Simulation summary

Calculations on the V_{Si}-N_{Si} associate in Si (in its lowest form at each charge) with hybrid DFT (HSE06) yield a charge-state +1 relaxation volume, Fermi level pinned to the valence band edge of -28.5 Å3, a relaxation volume ΔV_rel of the +1 charge state, Fermi energy at the conduction band edge of -31.4 Å3, a rate of change of the formation energy with equibiaxial tensile strain in (001), charge +1, Fermi level at the top of the valence band of 220 meV/%, a strain sensitivity of the defect formation energy under [110] uniaxial tensile stress, signed minimum over orientations (q = +1, Fermi level at VBM) of 2 meV/% and a max. dE_f/dε over orientations (uniaxial stress ∥ [110], tensile ε > 0, q = +1, EF = E_VBM) of 203 meV/%.
Calculations on the gas-phase dissociative ionization e⁻ + AlMe3(OH2) → AlMe2(OH2)⁺ + CH3 + 2 e⁻ with r2SCAN-D4//ωB97X-D3(BJ) (remark: not checked against measurements) yield a thermochemical threshold at 0 K of 8.45 eV.
Calculations on an isolated neutral Li–Hg atom pair (lowest electronic state found, the interaction energy over the bare nuclei's repulsion) with scalar-relativistic r2SCAN (remark: not checked against measurements) yield a screening function χ at an internuclear separation of 0.9 Å of 0.0154, a screening function χ at an internuclear separation of 1 Å of 0.0113, a screening function χ at an internuclear separation of 1.1 Å of 0.00829, a screening function χ at an internuclear separation of 1.2 Å of 0.00616, a screening function χ at an internuclear separation of 1.3 Å of 0.00461 and a screening function χ at an internuclear separation of 1.4 Å of 0.00347.
Calculations on a cluster of 2 Al atoms on the bare GaAs(110) surface (lowest form found, unreacted with the surface) with DFT (PBEsol) (remark: the same calculation in r2SCAN+rVV10 missed its lab check; the flat form isn't level) yield an energy gain per atom on clustering of isolated adatoms (positive if clustering is favourable) of 0.23 eV, a detachment energy of one atom to an isolated adatom of 0.45 eV, a formation energy per atom with respect to bulk metal of 1.06 eV and a per-atom atomisation energy of the adsorbed cluster into gas-phase atoms, leaving the clean slab of 2.75 eV.
With PBE0-D3(BJ), we obtain for gaseous InF3(thf) (thf: tetrahydrofuran) a shortest center-to-ligand In-F distance of 1.937 Å, a longest indium-fluorine distance from centre to ligand of 1.949 Å, a coordination bond length In-O, central atom to ligand of 2.200 Å, an IAO partial charge of the central In atom of 1.63 e and a QTAIM atomic charge q(In) at the central atom of 2.09 e.
With ωB97X-D3(BJ), we obtain for gaseous HfCp(OMe)3⁻ (doublet, anion of: (cyclopentadienyl)trimethoxohafnium) (remark: the ion is at best metastable) a Hirshfeld charge q(Hf) of 0.53 e, a Hirshfeld charge on the Cp ligand of -0.40 e, a least positive Hirshfeld partial charge on a methoxide ligand of -0.39 e, a highest sum of Hirshfeld atomic charges within one methoxide ligand of -0.36 e, a Hirshfeld spin density on Hf of 0.71 and a Hirshfeld spin on Cp of 0.17.
With transition-state theory on rev-vdW-DF2//r2SCAN+rVV10, we obtain for the reaction BuPO3H2 → O2P(OH)Bu* + H* (by O-H scission; BuPO3H2 = butylphosphonic acid) on clean C54-TiSi2(001) (1.57 nm² cell, gas at 10 Pa) (remark: this method missed its lab check on sticking probabilities; other bonds change too; the slab has a lower form) a log10 of the rate constant of the reverse reaction in s⁻¹ at 250 °C of 8.3.
With HSE06 on r2SCAN geometries, we obtain for an O atom (bonded to 4 In at 2.11 to 2.59 Å) (the lower in coupling of 2 such) in am-In2O3 (defect-free, quenched sample 4) (remark: such values missed their lab check; a learned potential made the glass) a ¹⁷O C_Q of -3.10 MHz.